Simulation summary

Within r2SCAN+U, the (01-15) surface of Ni5O8 (space group R-3m) (remark: may be polar) is found to have a surface energy per unit area of 1.2 J/m2.